Computed values

compound & case & method & remark & result \\
\hline
w-CdSe with a 180° domain wall on (11-20) & armchair IDB, ε_11 = ε_22 = +3% (3 = polar axis) & r2SCAN+rVV10 & not checked against measurements; small changes of the gap are unreliable & calculated electronic band gap (of a single domain, on the supercell's k-mesh) 1.0 eV; calculated electronic band gap (with the walls, on the supercell's k-mesh) 1.0 eV; VBM energy measured from the VBM of a single domain 0.02 eV; conduction band minimum relative to that of a single domain 0.02 eV \\
amorphous SiO2 with 4.1 OH per nm² & RuO4 adsorbed on a full inhibitor layer of benzotriazole (bound by benzotriazole + OH* → C6H4N3* + H2O; 2.1 per nm²), less one molecule per cell,, 1.45 nm² cell & optB88-vdW//r2SCAN+rVV10 & not checked against measurements; one patch of a glass that a learned potential made; the reference layer relaxed to a lower form; the slab has a lower form & non-dissociative adsorption energy (negative if bound) -0.57 eV \\